First-principles data

| formula | symmetry | method | remark | energy per atom referenced to the P6/mmm structure [meV/atom] |
|---|---|---|---|---|
| Ti-Cu compound TiCu2 | Fd-3m | HSEsol | doubtful: it includes the strain energy of another functional's geometry | 11.92 |
| ScZn2 | P-62m | HSE06 | doubtful: it includes the strain energy of another functional's geometry | 17.19 |